1. F₆InRu (C2/m): r2SCAN+rVV10 shifted to the HSE06 gap onset of direct absorption at 1 per μm 2.90 eV, theoretical onset above band gap 0.05 eV, onset of direct absorption at 10 per μm 4.30 eV, direct absorption at 589 nm 0.00 per μm, efficiency of an ideal solar cell 0.5 μm thick by direct absorption 1.0 %
2. As₂BiS₃Y₆ (C2/m): r2SCAN reflectance (450 nm) 29 %, reflectance (550 nm) 24 %, reflectance (633 nm) 20 %, reflectance (650 nm) 20 %
3. NaNpS₂ (I4₁/amd): r2SCAN sizes of spin moments (with spin-orbit coupling, Np) 3.52 μB, net spin moment (with spin-orbit coupling) 3.87 μB per formula unit
4. GaVO3 (Cmcm): r2SCAN+U electron density of states mass 2.6 m_e, effective density of conduction states at 300 K 1e+20 per cm³, distance to the next conduction band of its spin 0.24 eV, hole mass 4.1 m_e, hole density of states mass 5.7 m_e, effective density of valence states at 300 K 3.4e+20 per cm³
5. Ag4Sb (I4/m): r2SCAN shear modulus 18.2 GPa, Young's modulus 51.1 GPa, Poisson ratio 0.40, density 9.67 g/cm³, hydrostatic bulk modulus 87.5 GPa, universal anisotropy index 1.0
6. Cr₃MnO₁₆P₄ (Pm): r2SCAN+U shear modulus 63.2 GPa, Young's modulus 151 GPa, Poisson ratio 0.19, density 3.76 g/cm³, hydrostatic bulk modulus 81.9 GPa, universal anisotropy index 0.25
7. C₁₄H₁₈N₁₂NiO₈ (P1̄): r2SCAN+rVV10 magnetisation 0.046 T
8. CrHO₅P (P1̄): r2SCAN+U states at the Fermi level per eV per atom of its element (Cr 3d) 0.19, states at the Fermi level per eV per atom of its element (H 1s) 0.00, states at the Fermi level per eV per atom of its element (P 3p) 0.004, states at the Fermi level per eV per atom of its element (O 2p) 0.050